r2SCAN shifted to the HSE06 gap run on RbSb(PO4)2 (P-3) finished: refractive index at 589 nm (E ⊥ c) = 1.61, refractive index n in the crystallographic c direction at λ = 589 nm = 1.66
r2SCAN shifted to the HSE06 gap run on NaLiNb₂Se₄ (P3̄m1) finished: refractive index at 589 nm (E ⊥ c) = 5.34, refractive index n in the crystallographic c direction at λ = 589 nm = 3.62
r2SCAN shifted to the HSE06 gap run on BaCaAs2O7 (P-1) finished: RI at 589 nm (vibration direction 35° from a) = 1.74, refractive index n in the crystallographic c direction at λ = 589 nm = 1.74, refractive index for 589 nm light polarised at an angle of 43° to the b-axis = 1.75
r2SCAN+rVV10 shifted to the HSE06 gap run on Te₂S₃Cl (P1̄) finished: RI at 589 nm (vibration direction 26° from a) = 3.01, refractive index for 589 nm light polarised at an angle of 45° to the b-axis = 4.15, refractive index for 589 nm light polarised at an angle of 47° to the b-axis = 5.31